Computed values

When NiCoSnO5 [Cc] is calculated with r2SCAN+U+rVV10, the density ρ is 6.63 g/cm³ and the E_compound − E_competing phases is 91 meV atom⁻¹.
When AuTaSe [C2/m] is calculated with r2SCAN+rVV10, the density ρ is 13.26 g/cm³, the E_compound − E_competing phases is 29 meV atom⁻¹, the cohesive energy is 5.45 eV/atom and the DOS at E_F is 0.36 per eV per atom.
We ran r2SCAN+rVV10 on BaPbGe [P2/m] and found that its density ρ is 7.09 g/cm³, its E_compound − E_competing phases is 53 meV atom⁻¹, its cohesive energy is 3.72 eV/atom and its DOS at E_F is 0.03 per eV per atom.
We ran DFT-r2SCAN on the Li2MnN2(112) surface [P42/nmc] and found that its γ_surf is 0.34 J m-2.